DFT results

Formula; Theory; Remark; log10 of the pseudo-first-order rate constant in s⁻¹ at 100 Pa of co-reactant and 200 °C; log10 of the pseudo-first-order rate constant in s⁻¹ at 100 Pa of co-reactant and 300 °C; log10 of the pseudo-first-order rate constant in s⁻¹ at 100 Pa of co-reactant and 400 °C
gas-phase reaction TiCp2Cl2 + NH3 → TiCpCl2(NH2) + CpH; transition-state theory on CCSD(T)//PBE0-D3(BJ); "not checked against measurements; the barrier from the reactants' complex may be much higher"; -12.3; -9.6; -7.7
gas-phase reaction SiMe4 + H2S → SiMe3(SH) + CH4; transition-state theory on CCSD(T)//PBE0-D3(BJ); "not checked against measurements; the barrier from the reactants' complex may be much higher"; -21.9; -17.5; -14.4
gas-phase reaction V(NEt2)4 + H2O → V(NEt2)3(OH) + HNEt2; transition-state theory on r2SCAN-D4//PBE0-D3(BJ); "not checked against measurements; the barrier from the reactants' complex may be much higher"; -1.1; -0.6; -0.3
gas-phase reaction Se(OtBu)2 + NH3 → Se(NH2)(OtBu) + tBuOH; transition-state theory on CCSD(T)//ωB97M-V; "not checked against measurements; the barrier from the reactants' complex may be much higher"; -15.1; -12.1; -9.9
gas-phase reaction Mo(OMe)6 + H2O → Mo(OH)(OMe)5 + MeOH; transition-state theory on ωB97M-V//PBE0-D3(BJ); "not checked against measurements; the barrier from the reactants' complex may be much higher"; -5.5; -4.3; -3.4
the gas-phase reaction SiCl4 + NH3 → SiCl3(NH2) + HCl; transition-state theory on PBE0-D3(BJ); "not checked against measurements; the barrier from the reactants' complex may be much higher"; -4.3; -3.1; -2.2
gas-phase reaction MoF5 + SiH4 → MoHF4 + SiH3F; transition-state theory on ωB97M(2)//PBE0-D3(BJ); not checked against measurements; -3.2; -2.2; -1.5
gas-phase reaction Si2Cl6 + HF → SiFCl3 + SiHCl3; transition-state theory on ωB97M(2)//PBE0-D3(BJ); "not checked against measurements; the barrier from the reactants' complex may be much higher"; -17.0; -13.5; -11.0
the gas-phase reaction SiMe3(NHSiMe3) + NH3 → SiMe3(NH2) + SiMe3(NH2); transition-state theory on PBE0-D3(BJ); "not checked against measurements; the barrier from the reactants' complex may be much higher"; -15.5; -12.5; -10.3
gas-phase reaction NiF2 + SiH4 → NiHF + SiH3F; transition-state theory on ωB97M-V//PBE0-D3(BJ); "not checked against measurements; oxidative addition wasn't searched"; 3.8; 3.9; 3.9
gas-phase reaction Hf(OEt)4 + NH3 → Hf(NH2)(OEt)3 + EtOH; transition-state theory on PBE0-D3(BJ); "not checked against measurements; the saddle lies below the separated products; the barrier from the reactants' complex may be much higher"; -3.4; -2.6; -2.0
the gas-phase reaction SbBr3 + H2O → SbBr2(OH) + HBr; transition-state theory on CCSD(T)//PBE0-D3(BJ); "not checked against measurements; the saddle lies below the separated products; the barrier from the reactants' complex may be much higher"; -3.0; -2.0; -1.2